Computed values

revTPSS run on Na2BaP2 (I4/mmm) finished: volume per atom = 24.8 Å^3/atom